Calculated properties

compound, symmetry, system, functional, remark, result
Au5Zn4Si, P4/mmm, -, vdW-DF3-opt2, -, mean density of states in a window of roughly ±0.2 eV centred on E_F 0.251 states/eV per atom
NaRuS2, P-3m1, -, HSE06 hybrid DFT, "doubtful: a missing or small moment may come from starting with too little spin, or none", mean density of states in a window of roughly ±0.2 eV centred on E_F 0.672 states/eV per atom; mean magnitude of the group velocity on the Fermi surface 2.468 10⁵ m/s
Y4Pt3Ga, Pmm2, (001) plane strained biaxially by +1%, DFT-LDA, -, mean density of states in a window of roughly ±0.2 eV centred on E_F 0.672 states/eV per atom
Ti2V2CN3, Cmmm, "uniaxial [001] strain of +3.6%, laterally clamped", r2SCAN meta-GGA, -, mean density of states in a window of roughly ±0.2 eV centred on E_F 0.482 states/eV per atom; applied uniaxial stress (σ > 0 for tension) 17.86 GPa
Mo3Rh2Cu3, R32, -, r2SCAN-L, -, mean density of states in a window of roughly ±0.2 eV centred on E_F 0.767 states/eV per atom
NbS2, R-3m, -, r2SCAN+rVV10, -, mean density of states in a window of roughly ±0.2 eV centred on E_F 0.613 states/eV per atom; mean magnitude of the group velocity on the Fermi surface 4.390 10⁵ m/s
Nb2MoGa2, P4/mbm, -, DFT (PBEsol), -, mean density of states in a window of roughly ±0.2 eV centred on E_F 0.360 states/eV per atom
MoSiO2, P3m1, -, r2SCAN meta-GGA, -, mean density of states in a window of roughly ±0.2 eV centred on E_F 0.300 states/eV per atom; mean magnitude of the group velocity on the Fermi surface 5.866 10⁵ m/s
Ti3Nb3Ge4, Amm2, (001) plane strained biaxially by +2%, r2SCAN meta-GGA, -, mean density of states in a window of roughly ±0.2 eV centred on E_F 0.363 states/eV per atom; energy difference ΔE with respect to the unstrained lattice 10.79 meV/atom; mean in-plane stress σ_∥ (positive = tensile) 5.387 GPa
NaWF6, Fm-3m, -, r2SCAN+rVV10, "doubtful: the average over energy may be far from the value at the Fermi level itself, and can even change the other way", mean density of states in a window of roughly ±0.2 eV centred on E_F 1.848 states/eV per atom
Pd2AuTe6, P-31m, "+2.4% biaxial strain in the (0001) plane, other dimensions held", r2SCAN-L, -, mean density of states in a window of roughly ±0.2 eV centred on E_F 0.561 states/eV per atom
vanadium(IV) telluride, P-6m2, -, PBEsol+SOC, -, mean density of states in a window of roughly ±0.2 eV centred on E_F 0.374 states/eV per atom; maximum spin magnetic moment on a single atom 0.956 μ_B; max. abs. orbital moment on a single atom 0.002 μ_B
Ru5Si3, Cmmm, in the unit cell of Co5Si3, r2SCAN meta-GGA, -, mean density of states in a window of roughly ±0.2 eV centred on E_F 0.873 states/eV per atom
Sc4Bi3Se, Cmmm, at 1.5 GPa, DFT (PBEsol), -, mean density of states in a window of roughly ±0.2 eV centred on E_F 0.390 states/eV per atom
Li2SnP2, P-3m1, -, MS-B86bl, -, mean density of states in a window of roughly ±0.2 eV centred on E_F 0.075 states/eV per atom
Ga3Al2N3Sb2, Cm, -, r2SCAN meta-GGA, -, mean density of states in a window of roughly ±0.2 eV centred on E_F 0.094 states/eV per atom
Nb2RhCo3, R-3m, -, WC, "doubtful: the average over energy may be far from the value at the Fermi level itself, and can even change the other way", mean density of states in a window of roughly ±0.2 eV centred on E_F 1.578 states/eV per atom
Pt2NiSi3, R3m, -, HSE06 hybrid DFT, -, mean density of states in a window of roughly ±0.2 eV centred on E_F 0.298 states/eV per atom
CoPd3Pt3, R3m, in the unit cell of CoPd3Ni3, r2SCAN meta-GGA, -, mean density of states in a window of roughly ±0.2 eV centred on E_F 1.150 states/eV per atom; spin polarisation of the electronic states near the Fermi level -16.15 %; maximum spin magnetic moment on a single atom 2.071 μ_B
Mg2InBi5, I4/mmm, -, r2SCAN meta-GGA, doubtful: it relaxed to a cell whose proportions differ from the given one's by over 8%, mean density of states in a window of roughly ±0.2 eV centred on E_F 0.576 states/eV per atom; G_VRH 6.39 GPa; VRH Young's modulus 18.35 GPa; C11 61.51 GPa; C12 45.43 GPa; C13 44.33 GPa
Ta2GaSi, P63/mmc, -, DFT (PBEsol), -, mean density of states in a window of roughly ±0.2 eV centred on E_F 0.530 states/eV per atom
LaAu4Ge3, P4/mmm, -, r2SCAN+D3(BJ)-ATM+SOC, -, mean density of states in a window of roughly ±0.2 eV centred on E_F 0.375 states/eV per atom
Ni2Al3, I4/mmm, +2.4% uniaxial strain parallel to [100], N12, -, mean density of states in a window of roughly ±0.2 eV centred on E_F 0.252 states/eV per atom; energy difference ΔE with respect to the unstrained lattice 2.813 meV/atom; applied uniaxial stress (σ > 0 for tension) 3.392 GPa
W2AlPt, Pmmm, -, DFT (PBEsol), -, mean density of states in a window of roughly ±0.2 eV centred on E_F 0.510 states/eV per atom; mean magnitude of the group velocity on the Fermi surface 3.552 10⁵ m/s
GdRuGe2, P21/m, -, MS-B86bl, -, mean density of states in a window of roughly ±0.2 eV centred on E_F 0.355 states/eV per atom; spin polarisation of the electronic states near the Fermi level -7.33 %; maximum spin magnetic moment on a single atom 6.879 μ_B
WIrNi4, F-43m, -, optB88-vdW, -, mean density of states in a window of roughly ±0.2 eV centred on E_F 1.056 states/eV per atom
LaPdCuLi, R3m, under +2.4% shear between [11-20] and [1-100], vdW-DF2, -, mean density of states in a window of roughly ±0.2 eV centred on E_F 0.494 states/eV per atom; mean magnitude of the group velocity on the Fermi surface 4.295 10⁵ m/s
RhCo6, C2/m, (001) plane strained biaxially by +1%, DFT (PBEsol), -, mean density of states in a window of roughly ±0.2 eV centred on E_F 1.251 states/eV per atom; spin polarisation of the electronic states near the Fermi level -53.91 %; maximum spin magnetic moment on a single atom 1.697 μ_B; energy difference ΔE with respect to the unstrained lattice 2.774 meV/atom; mean in-plane stress σ_∥ (positive = tensile) 4.259 GPa
Pt3Rh3Al2, Pmmm, -, r2SCAN meta-GGA, -, mean density of states in a window of roughly ±0.2 eV centred on E_F 0.634 states/eV per atom
Au, Fm-3m, -, DFT-LDA, -, mean density of states in a window of roughly ±0.2 eV centred on E_F 0.279 states/eV per atom; mean magnitude of the group velocity on the Fermi surface 13.49 10⁵ m/s
NiNb4, C2/m, in the unit cell of WNb4, DFT-LDA, -, mean density of states in a window of roughly ±0.2 eV centred on E_F 1.168 states/eV per atom
FeGaSi2, Cmcm, -, r2SCAN-L, -, mean density of states in a window of roughly ±0.2 eV centred on E_F 0.396 states/eV per atom